Simulation summary

When the band of the Si-O stretch of OH bonded to Hf and Si (one mode per cell) at the reacting site after the step Hf-O-H* + Hf(NMe2)4 → Hf-O-Hf(NMe2)3* + HNMe2 (earlier: HfCl4 binds at O-H and loses Cl as HCl, then H2O replaces the grafted group's Cl with OH, releasing HCl (three times)) on (101) surface of α-cristobalite SiO2 with 4.9 Q³ silanols/nm² (1.6 nm² supercell) is calculated with r²SCAN+rVV10 (remark: not checked against measurements; the product may have lower forms), the IR intensity per cell with the field normal to the surface is 18 km/mol.